First-principles data

We ran r²SCAN+rVV10 on Au4SnBi2Sb in I4/mmm and found that its avg. Bader charge (Au) is -0.64 e, its avg. Bader charge (Sn) is 0.77 e, its avg. Bader charge (Bi) is 0.64 e and its avg. Bader charge (Sb) is 0.50 e.
We ran r²SCAN+rVV10 on ordered Rb0.5Na0.5TlBr4 in I-4 and found that its density-of-states mass of conduction electrons is 0.47 m₀, its CB effective density of states at 300 K is 8.2e+18 cm^-3, its energy separation to the next conduction band is 0.86 eV, its effective mass of holes is 4.0 m₀, its valence-band density-of-states effective mass is 7.7 m₀ and its Nv at 300 K is 5.4e+20 cm^-3.
When YAu2Zn in R-3m is calculated with r²SCAN, the cell volume per atom is 19.9 Å3/atom.
We ran r²SCAN on MgCuSn in P63mc and found that its interband contribution to ε2 at 3 eV is 15 and its interband contribution to ε2 at 5 eV is 4.8.
We ran r²SCAN on LiRh2Ge in Fm-3m and found that its shear modulus μ is 101 GPa, its modulus of elasticity is 257 GPa, its Poisson's coefficient ν is 0.27, its ρ_calc is 9.42 g/cm3, its B is 188 GPa and its universal elastic anisotropy index is 0.00.
When Ag3TcBr2Cl6 in C2/m is calculated with r²SCAN+rVV10, the m(Tc) is 1.86 Bohr magnetons and the m(Br) is -0.09 Bohr magnetons.
We ran HSE06 on Na2Y2B2TeO10 in P21/c and found that its calculated smallest direct band-gap energy Eg,dir is 5.07 eV, its calculated fundamental gap including spin–orbit effects is 5.04 eV and its calculated minimum vertical band gap in the presence of SOC is 5.08 eV.
When Ag2HgGeTe2S2 in C2 is calculated with r²SCAN+rVV10, the Pugh's ductility index (B/G) is 3.05, the longitudinal sound velocity vL is 3.07 km s⁻¹, the speed of sound (transverse waves) is 1.46 km s⁻¹, the average sound velocity is 1.65 km s⁻¹, the ΘD is 165 K and the lower limit of lattice thermal conductivity is 0.38 W/(m·K).
When Mn5Sb4 in P-6m2 is calculated with r²SCAN, the number of electrons in occupied 3d states per Mn atom is 5.7, the occupied Mn 3d band center relative to the Fermi level is -3.09 eV, the number of electrons in occupied 5s states per Sb atom is 1.8, the occupied Sb 5s band center relative to the Fermi level is -9.82 eV, the number of electrons in occupied 5p states per Sb atom is 3.8 and the occupied Sb 5p band center relative to the Fermi level is -3.42 eV.
We ran r²SCAN on SrY3Ag4 in P4/mmm and found that its formation energy from the elements is -0.27 eV atom⁻¹.
When BaPtGe in P213 is calculated with r²SCAN, the interband contribution to ε2 at 3 eV is 11 and the interband contribution to ε2 at 5 eV is 5.7.
When KHgAlBr4 in Imma is calculated with r²SCAN+rVV10, the energy above the convex hull is 112 meV atom⁻¹, the crystal binding energy relative to isolated atoms is 2.85 eV atom⁻¹, the ρ_calc is 3.87 g/cm3 and the ΔHf (incl. SOC) is -1.220 eV atom⁻¹.
We ran r²SCAN on Rh2Pt9Cu in P4/mmm and found that its abs(m_spin) on Rh (SOC) is 0.16 Bohr magnetons.
When CaPd6In6 in Immm is calculated with r²SCAN, the width of the hyperbolic frequency range is 0.00 eV and the average interband ε₂ between 800 and 2500 nm is 37.
We ran r²SCAN+rVV10 on Cs3SnCl6 in P21/c and found that its energy above the convex hull is 99 meV atom⁻¹, its crystal binding energy relative to isolated atoms is 3.25 eV atom⁻¹, its ρ_calc is 3.31 g/cm3 and its ΔHf (incl. SOC) is -1.879 eV atom⁻¹.
We ran r²SCAN on Ca2Ag5F12 in P-1 and found that its energy above the convex hull is 67 meV atom⁻¹, its crystal binding energy relative to isolated atoms is 3.69 eV atom⁻¹ and its ρ_calc is 5.21 g/cm3.